Within HSE06, neutral antisite nickel on the molybdenum sublattice in MoNi7 in Fm-3m, cubic (32-atom cell, Ni-rich) (remark: doubtful: it includes the strain energy of another functional's geometry) is found to have a defect formation energy of -0.87 eV.
A neutral missing selenium atom (site 3 of 4) in TaNb2MoSe8 in Pmm2, orthorhombic (24-atom cell) was studied in r2SCAN+rVV10, where its average outward displacement of the defect's nearest neighbors equals 0.171 angstrom and its largest atomic shift in the host crystal equals 0.401 angstrom.
Within HSE06, a neutral chlorine interstitial defect in ZnN6 in P1, triclinic (28-atom cell, Zn-rich) (remark: doubtful: it includes the strain energy of another functional's geometry) is found to have a defect formation energy of 1.49 eV.
A (100) thin film of BaZrN2 (about 10 Å thick, with Pb for the outermost Ba) was studied in sX-LDA, where its electron affinity equals 2.74 eV.
Within r²SCAN, a neutral N vacancy (site 5 of 8) in Y4Sc3InN8 in R3m (48-atom cell) is found to have an average outward displacement of the defect's nearest neighbors of 0.110 angstrom and a largest atomic shift in the host crystal of 0.141 angstrom.
wolframite-type indium niobate was studied in HSE12, where its calculated largest energy gap near the Fermi level equals 5.407 eV and its calculated energy of the lowest unoccupied state relative to the highest occupied state equals 5.407 eV.
Within r²SCAN, the (100) surface plane of PbSn4S5 in I4, tetragonal (9.1 Å film) is found to have an electron affinity of 3.37 eV.
Within BEEF-vdW, niobium substituting for iron in FeCo2Ga in Fm-3m, cubic (1 in 8) is found to have a total spin moment per cell of 36.98 Bohr magnetons and a maximum site-projected spin moment of 2.793 Bohr magnetons.